palladium hafnium oxide PdHf7O16 (C2/c, no. 15), (221) surface by r2SCAN -> ionization energy 6.5 eV
V2Ba4O8Te (001) (C2/m, no. 12) by r2SCAN -> ionization energy 6.0 eV
thallium copper vanadium selenide Tl2CuVSe4 (Fddd, no. 70), (001) surface by r2SCAN+rVV10 -> ionization energy 5.3 eV
lanthanum iron oxide La2FeO4 (I4/mmm, no. 139), (103) surface by r2SCAN -> ionization energy 4.2 eV
magnesium titanium nitride Mg4TiN4 (Cmcm, no. 63), (110) surface by r2SCAN -> ionization energy 3.5 eV
calcium oxide CaO3 (Aea2, no. 41), (100) surface by r2SCAN+rVV10 -> ionization energy 4.9 eV
platinum titanium sulfide Pt2TiS6 (P-3m1, no. 164), (0001) surface by r2SCAN+rVV10 -> ionization energy 6.1 eV
sodium bismuth tantalum oxide Na4Bi3TaO12 (R-3, no. 148), (0001) surface by r2SCAN -> ionization energy 5.9 eV
Pa2GeO6 (001) (P-1, no. 2) by r2SCAN+rVV10 -> ionization energy 6.2 eV
NaAgAl2O4 (Pc), (010) surface by r2SCAN -> ionization energy 4.9 eV
WCs3AsSe3 (001) (Pnma, no. 62) by r2SCAN -> ionization energy 3.6 eV
Sr2Al2S5 (Cmcm), (110) surface by r2SCAN -> ionization energy 4.4 eV
cadmium hafnium oxide Cd3Hf5O13 (R-3, no. 148), (40-41) surface by r2SCAN -> ionization energy 6.3 eV
ZnCuTeI (11-20) (R3m, no. 160) by r2SCAN+rVV10 -> ionization energy 5.1 eV
silicon(IV) oxide (001) (C2/m, no. 12) by r2SCAN -> ionization energy 8.5 eV; vs expt.: SiO2 (amorphous): ionisation energy 9.4 eV
YAlO3 (R-3c), (10-14) surface by r2SCAN -> ionization energy 6.7 eV